DFT results

| Compound | System | Theory | Remark | Result |
|---|---|---|---|---|
| the third transition state in the aqueous cleavage of the Si-N bond of Si(NH2)F2-N(SiH3)2 (a cluster model of silicon nitride) by H3PO4 with H3O⁺ | 3 further explicit waters, etchant at 1 mol/L, its parts already together, associative path; at this point: H transfer | ωB97M-V/SMD//B3LYP-D4 | - | WBI of the Si–N bond to the leaving group 0.56; IAO charge on the central Si atom 1.86 e; IAO charge on the leaving N -1.22 e |
| TS2 of acidic (H3O⁺) aqueous hydrolysis of the Si–N bond, Si(OH)3–NHSiH3 Si3N4 model cluster | 4 further explicit waters, etchant at 1 mol/L, associative path; at this point: H transfer | ωB97M-V/SMD//B3LYP-D4 | - | WBI of the Si–N bond to the leaving group 0.43; IAO charge on the central Si atom 1.86 e; IAO charge on the leaving N -0.93 e |
| first intermediate in the H3PO4-assisted hydrolysis of the Si-N bond of the silicon nitride cluster model Si(OH)3-NHSiF3 in aqueous solution | 3 further explicit waters, etchant at 1 mol/L, associative path; at this point: adduct | ωB97M-V/SMD//B3LYP-D4 | - | WBI of the Si–N bond to the leaving group 0.39; IAO charge on the central Si atom 1.86 e; IAO charge on the leaving N -1.00 e |
| fourth transition state in the aqueous cleavage of the Si-N bond of Si(OH)F2-NHSiH3 (a cluster model of silicon nitride) by HO2⁻ (keeping its O-O bond) | 3 further explicit waters, etchant at 1 mol/L, associative path; at this point: Si-N breaks | ωB97M-V/SMD//B3LYP-D4 | - | WBI of the Si–N bond to the leaving group 0.24; IAO charge on the central Si atom 1.93 e; IAO charge on the leaving N -0.96 e |
| third stable intermediate on the aqueous OH⁻ pathway for Si-N bond breaking in SiF3-N(CH3)SiH3 as a cluster model of SiCN | 3 further explicit waters, etchant at 1 mol/L, associative path; at this point: adduct | ωB97M-V/SMD//B3LYP-D4 | - | WBI of the Si–N bond to the leaving group 0.36; IAO charge on the central Si atom 1.95 e; IAO charge on the leaving N -0.80 e; Wiberg bond index of the newly formed Si–O bond 0.91 |
| intermediate 2 for F⁻-mediated cleavage of the Si–N bond of SiF3–NHSiH3, a cluster model of silicon nitride, in water | 6 further explicit waters, etchant at 1 mol/L, associative path; at this point: adduct | ωB97M-V/SMD//B3LYP-D4 | - | WBI of the Si–N bond to the leaving group 0.59; IAO charge on the central Si atom 1.94 e; IAO charge on the leaving N -1.16 e; Wiberg bond index of the newly formed Si–O bond 0.39 |
| second transition state in the aqueous cleavage of the Si-N bond of SiF2-NH in the ring SiF2NH(SiH2NH) (a cluster model of silicon nitride) by HF2⁻ | 3 further explicit waters, etchant at 1 mol/L, associative path; at this point: 2 H transfers | ωB97M-V/SMD//B3LYP-D4 | - | WBI of the Si–N bond to the leaving group 0.77; IAO charge on the central Si atom 1.93 e; IAO charge on the leaving N -1.20 e |
| first transition state in the aqueous cleavage of the Si-N bond of SiCl(OH)2-NHSiH3 (a cluster model of nitride with leftover Cl) by H2PO4⁻ | 3 further explicit waters, etchant at 1 mol/L, associative path; at this point: Si-O forms | ωB97M-V/SMD//B3LYP-D4 | - | WBI of the Si–N bond to the leaving group 0.78; IAO charge on the central Si atom 1.71 e; IAO charge on the leaving N -1.19 e; bond order (Wiberg) of the nascent Si–O bond 0.19 |
| fourth intermediate in the aqueous cleavage of the Si-N bond of Si(NH2)3-NH2 (a cluster model of silicon nitride) by H3PO4 | 4 further explicit waters, etchant at 1 mol/L, associative path; at this point: adduct | ωB97M-V/SMD//B3LYP-D4 | - | WBI of the Si–N bond to the leaving group 0.44; IAO charge on the central Si atom 1.73 e; IAO charge on the leaving N -0.76 e |
| second transition state in the aqueous cleavage of the Si-N bond of Si(SiH3)2(NH2)-NHSiH3 (a cluster model of silicon-rich nitride) by HF with H3O⁺ | 3 further explicit waters, etchant at 1 mol/L, its parts already together, associative path; at this point: H transfer | ωB97M-V/SMD//B3LYP-D4 | - | WBI of the Si–N bond to the leaving group 0.69; IAO charge on the central Si atom 0.94 e; IAO charge on the leaving N -1.03 e |
| second transition state in the aqueous cleavage of the Si-N bond of Si(OSiH3)3-NHSiH3 (a cluster model of silicon oxynitride) by H2F3⁻ | 3 further explicit waters, etchant at 1 mol/L, associative path; at this point: H transfer | ωB97M-V/SMD//B3LYP-D4 | - | WBI of the Si–N bond to the leaving group 0.62; IAO charge on the central Si atom 1.86 e; IAO charge on the leaving N -1.06 e |
| second transition state for H3PO4-assisted hydrolysis of the Si–N bond in the silicon nitride cluster model Si(NH2)(OH)2-NH2 in aqueous solution | 3 further explicit waters, etchant at 1 mol/L, associative path; at this point: 2 H transfers | ωB97M-V/SMD//B3LYP-D4 | - | WBI of the Si–N bond to the leaving group 0.70; IAO charge on the central Si atom 1.83 e; IAO charge on the leaving N -0.99 e |
| second intermediate in the aqueous cleavage of the Si-N bond of Si(NH2)2(OH)-NH2 (a cluster model of silicon nitride) by HF with H3PO4 | 3 further explicit waters, etchant at 1 mol/L, its parts already together, associative path; at this point: adduct | ωB97M-V/SMD//B3LYP-D4 | - | WBI of the Si–N bond to the leaving group 0.42; IAO charge on the central Si atom 1.82 e; IAO charge on the leaving N -0.78 e; Wiberg bond index of the newly formed Si–F bond 0.49 |
| third transition state in the aqueous cleavage of the Si-N bond of Si(NHSiH3)(NH2)2-NH2 (a cluster model of silicon nitride) by HF with H3PO4 | 3 further explicit waters, etchant at 1 mol/L, its parts already together, associative path; at this point: H transfer | ωB97M-V/SMD//B3LYP-D4 | - | WBI of the Si–N bond to the leaving group 0.45; IAO charge on the central Si atom 1.74 e; IAO charge on the leaving N -0.75 e |
| first intermediate on the HF2⁻ route, with NH4⁺, for aqueous cleavage of the Si–N bond of Si(CH3)(OH)2–NHSiH3 (cluster model of SiCN) | 3 further explicit waters, etchant at 1 mol/L, its parts already together, associative path; at this point: adduct | ωB97M-V/SMD//B3LYP-D4 | - | WBI of the Si–N bond to the leaving group 0.76; IAO charge on the central Si atom 1.77 e; IAO charge on the leaving N -1.18 e; Wiberg bond index of the newly formed Si–F bond 0.40 |
| second transition state of Si-N bond rupture in Si(CH3)(OH)2-NHSiH3, modelling SiCN, by OH⁻(aq) with N(CH3)4⁺(aq) | 3 further explicit waters, etchant at 1 mol/L, its parts already together, associative path; at this point: Si-N breaks and H transfer | ωB97M-V/SMD//B3LYP-D4 | - | WBI of the Si–N bond to the leaving group 0.47; IAO charge on the central Si atom 1.73 e; IAO charge on the leaving N -1.06 e |
| third intermediate in the aqueous cleavage of the Si-N bond of SiF3-NHSiH3 (a cluster model of silicon nitride) by water | 4 further explicit waters, in pure water, associative path; at this point: adduct | ωB97M-V/SMD//B3LYP-D4 | - | WBI of the Si–N bond to the leaving group 0.43; IAO charge on the central Si atom 2.00 e; IAO charge on the leaving N -0.95 e; Wiberg bond index of the newly formed Si–O bond 0.75 |
| TS2 of acidic (H3O⁺) aqueous hydrolysis of the Si–N bond, SiF3–N(SiH3)2 Si3N4 model cluster | 6 further explicit waters, etchant at 1 mol/L, associative path; at this point: H transfer | ωB97M-V/SMD//B3LYP-D4 | - | WBI of the Si–N bond to the leaving group 0.76; IAO charge on the central Si atom 1.95 e; IAO charge on the leaving N -1.32 e |
| the second intermediate in the aqueous cleavage of the Si-N bond of Si(NHSiH3)(NH2)2-NH2 (a cluster model of silicon nitride) by OH⁻ with N(CH3)4⁺ | 3 further explicit waters, etchant at 1 mol/L, its parts already together, associative path; at this point: adduct | ωB97M-V/SMD//B3LYP-D4 | - | WBI of the Si–N bond to the leaving group 0.72; IAO charge on the central Si atom 1.71 e; IAO charge on the leaving N -1.01 e; Wiberg bond index of the newly formed Si–O bond 0.56 |
| first transition state in the aqueous cleavage of the Si-N bond of SiF2-NH in the ring SiF2NH(SiH2NH)2 (a cluster model of silicon nitride) by water (helped by H3PO4) | 3 further explicit waters, etchant at 1 mol/L, associative path; at this point: Si-O forms | ωB97M-V/SMD//B3LYP-D4 | the vibrations don't confirm a saddle | WBI of the Si–N bond to the leaving group 0.76; IAO charge on the central Si atom 1.93 e; IAO charge on the leaving N -1.19 e; bond order (Wiberg) of the nascent Si–O bond 0.12 |
| 2nd intermediate of Si-N scission in SiCN wet etching (etchant H3PO4, water solvent, cluster model SiF3-N(CH3)SiH3) | 3 further explicit waters, etchant at 1 mol/L, associative path; at this point: adduct | ωB97M-V/SMD//B3LYP-D4 | - | WBI of the Si–N bond to the leaving group 0.46; IAO charge on the central Si atom 2.01 e; IAO charge on the leaving N -0.80 e; Wiberg bond index of the newly formed Si–O bond 0.66 |
| the third transition state in the aqueous cleavage of the Si-N bond of Si(OH)3-NHSiH3 (a cluster model of silicon nitride) by water | 4 further explicit waters, in pure water, associative path; at this point: 2 H transfers | ωB97M-V/SMD//B3LYP-D4 | - | WBI of the Si–N bond to the leaving group 0.41; IAO charge on the central Si atom 1.85 e; IAO charge on the leaving N -0.93 e |
| first transition state in the aqueous cleavage of the Si-N bond of Si(OPO(OH)2)(OH)2-NHSiH3 (a cluster model of nitride in phosphoric acid) by HF with H3PO4 | 3 further explicit waters, etchant at 1 mol/L, its parts already together, associative path; at this point: Si-O forms | ωB97M-V/SMD//B3LYP-D4 | - | WBI of the Si–N bond to the leaving group 0.55; IAO charge on the central Si atom 1.90 e; IAO charge on the leaving N -0.95 e; bond order (Wiberg) of the nascent Si–O bond 0.14 |
| fifth intermediate in the aqueous cleavage of the Si-N bond of Si(OSiH3)(NH2)2-NHSiH3 (a cluster model of silicon oxynitride) by two HF | 3 further explicit waters, etchant at 1 mol/L, its parts already together, associative path; at this point: adduct | ωB97M-V/SMD//B3LYP-D4 | - | WBI of the Si–N bond to the leaving group 0.46; IAO charge on the central Si atom 1.81 e; IAO charge on the leaving N -0.94 e; Wiberg bond index of the newly formed Si–F bond 0.48 |